Computed values

When Al2SiO5 [Pnma] (at the lattice parameters of Ga2SiO5) is calculated with rSCAN, the average electron effective mass is 0.40 m0.

When AlPO4 [I-4] (-0.75% biaxial strain in the (001) plane) is calculated with DFT-r2SCAN, the average electron effective mass is 0.56 m0.

We ran DFT-PBE on matlockite-type SrFBr [P4/nmm] (-3% uniaxial strain along [110]) and found that its average electron effective mass is 0.34 m0.

We ran DFT (LDA) on SbAsNb2O8 [P1] and found that its average electron effective mass is 2.00 m0.

We ran DFT-r2SCAN on MgCo2O4 [Pmmn] and found that its average electron effective mass is 1.15 m0.

We ran DFT (LDA) on ordered Sn0.25Si0.75O2 [R3m] and found that its average electron effective mass is 0.78 m0.

We ran DFT-r2SCAN on ordered Ta0.75Nb0.25NO [Cm] (under biaxial strain of +3% in the (001) plane, other dimensions fixed) and found that its average electron effective mass is 1.23 m0.

We ran DFT-PBEsol on orthorhombic MgSiN2 ((010) biaxial strain, ε = +1%) and found that its average electron effective mass is 0.35 m0.